crystal & symmetry & method & remark & result \\
\hline
CrPd6Bi & P4/mmm & r²SCAN & - & Cr 3d orbital occupancy per atom 4.8; Cr 3d-band center vs. EF (occupied states) -1.70 eV; Pd 4d orbital occupancy per atom 9.4; Pd 4d-band center vs. EF (occupied states) -2.69 eV; Bi 6s orbital occupancy per atom 1.7; Bi 6s-band center vs. EF (occupied states) -11.34 eV \\
CuSeO3 & P-1 & HSE06 & - & computed smallest valence-to-conduction band separation at the same k-point 3.17 eV \\
hexagonal K3Fe2H9 & P6_3/mmc, hexagonal & r²SCAN & - & formation energy per atom -0.1 eV atom⁻¹ \\
monoclinic SrPbSn2Se4 & P2/m, monoclinic & r²SCAN+rVV10 shifted to the HSE06 gap & - & long-wavelength refractive index 3.85; high-frequency dielectric constant 14.8; n at 589 nm 4.53; zero-frequency electronic birefringence Δn(0) 0.088; optical anisotropy Δn (589 nm) 0.369; lowest photon energy with direct absorption coefficient α_dir ≥ 1 μm⁻¹ 0.82 eV \\
tetragonal LaNi4Au8 & I4/mmm, tetragonal & r²SCAN & - & Ni quadrupolar coupling magnitude 14.4 MHz; Ni NQR frequency ν_NQR (highest line) 8.15 MHz \\
monoclinic MgIn2Bi2 & Cm, monoclinic & r²SCAN+rVV10 & metallic, and in good metals electrons carry most of the heat & K/G 4.22; longitudinal sound velocity vL 2.32 km s⁻¹; sound velocity vT (shear mode) 0.98 km s⁻¹; average elastic wave velocity vm 1.11 km s⁻¹; Debye temperature 106 K; minimum lattice thermal conductivity κ_min 0.25 W/(m·K) \\
monoclinic Bi4InS7 & Cm, monoclinic & r²SCAN+rVV10 & - & 11 component of the elastic stiffness tensor in Voigt notation 67.3 GPa; 12 component of the elastic stiffness tensor in Voigt notation 44.1 GPa; 13 component of the elastic stiffness tensor in Voigt notation 30.3 GPa; 22 component of the elastic stiffness tensor in Voigt notation 58.8 GPa; 23 component of the elastic stiffness tensor in Voigt notation 30.0 GPa; 33 component of the elastic stiffness tensor in Voigt notation 64.9 GPa \\
monoclinic In2CrZr2S6 & C2/m, monoclinic & r²SCAN & - & formation energy per atom -1.2 eV atom⁻¹ \\
C10H8N4 & P-1 & r²SCAN+rVV10 & - & average C Bader charge 0.28 e; average H Bader charge 0.09 e; average N Bader charge -0.88 e \\
tetragonal CaAg4Al4 & I4/m, tetragonal & r²SCAN & - & interband ε2 at 3 eV 14; interband ε2 at 5 eV 3.1 \\
monoclinic Lu2WO6 & C2/c, monoclinic & r²SCAN shifted to the HSE06 gap & - & n (E ∥ b, λ = 589 nm) 2.10; c-axis refractive index at 589 nm 2.15; refractive index at 589 nm normal to the bc plane 2.19 \\
tetragonal CeZrMoO6 & P4_2nm, tetragonal & r²SCAN+U & - & net magnetization 0.2 μB/atom \\
monoclinic Pd2Cu2As & C2/c, monoclinic & r²SCAN & - & interband ε2 at 3 eV 11; interband ε2 at 5 eV 6.6 \\
RhTh2I2 & C2/m & r²SCAN+rVV10 & - & DOS at EF with SOC 0.61 per eV per atom \\
tetragonal Li4UO5 & I4/m, tetragonal & r²SCAN shifted to the HSE06 gap & - & long-wavelength refractive index 1.96; high-frequency dielectric constant 3.83; n at 589 nm 2.00; zero-frequency electronic birefringence Δn(0) 0.094; optical anisotropy Δn (589 nm) 0.096; Abbe coefficient 31 \\
monoclinic CsHg5Cl11 & C2/m, monoclinic & r²SCAN+rVV10 & - & average Cs Bader charge 0.87 e; average Hg Bader charge 0.90 e; average Cl Bader charge -0.49 e \\